Simulation summary

Calculations on Mo2BSi (P63/mmc) (on the lattice of Mo2BGe) with LDA yield a calculated band gap of 0.00 eV.
Calculations on cubic CdO2 (Pa-3) (-3.6% biaxial strain in the (110) plane) with r²SCAN yield a static dielectric constant of 9.1.